When C13H21Cl2FN2Pd (space group P-1) is calculated with r2SCAN+rVV10, the occupation n_2p per C atom is 2.9, the centroid of the occupied C 2p PDOS (E_VBM = 0) is -5.46 eV, the occupation n_3p per Cl atom is 5.1, the centroid of the occupied Cl 3p PDOS (E_VBM = 0) is -3.75 eV, the occupation n_2p per F atom is 5.7 and the centroid of the occupied F 2p PDOS (E_VBM = 0) is -2.60 eV.